DFT results

Compound & Space group & Case & Functional & Wavenumber of the lowest-lying optical phonon at the Brillouin zone centre (negative if imaginary) [1/cm] \\
\hline
Sn3Sc2Se6 & P-31m & - & MACE-MPA-0 (machine-learned potential) & 51.52 \\
C10H10Br2N2 & P-1 & P = 2 GPa & r2SCAN+D3(BJ) & -30.15 \\